r²SCAN on HSE06 geometries run on silicon (Si), substitutional Bi adjacent to substitutional C (Bi_{Si}–C_{Si}), charge 0, spin 1/2, about C3v symmetry, nucleus: Si with 4 Si at 2.33 to 2.36 Å, 6.46 Å from the atom with the most spin, mean of 3 alike (remark: the isotropic part lacks core polarization) finished: ²⁹Si Fermi contact term = -2.10 MHz, axial component b of the ²⁹Si hyperfine tensor (A∥ = a + 2b) = -0.66 MHz
HSE06 run on zinc-blende silicon carbide, Mn at the Si position (Mn_{Si}), 3C polytype, charge -1, spin 2, about Cs symmetry, nucleus: Si with 4 C at 1.86 to 1.90 Å, 3.07 Å from the atom with the most spin, mean of 4 alike, the higher in isotropic coupling's size of 2 such (remark: the isotropic part lacks core polarization) finished: ²⁹Si Fermi contact term = -8.20 MHz, axial component b of the ²⁹Si hyperfine tensor (A∥ = a + 2b) = -0.60 MHz